interstitial H in amorphous InGaZnO4 (cooled at 3 K/ps), mean over 3 sites with 1 In + 1 Zn around the site by HSE06 hybrid DFT (remark: a learned potential made the glass; not checked against measurements; in r2SCAN it would probably ionise first at some sites; a larger cell would probably lower r2SCAN's barrier at most sites) -> smallest single-jump barrier for metal-bonded H to form a hydroxyl group, charge state -1 1.34 eV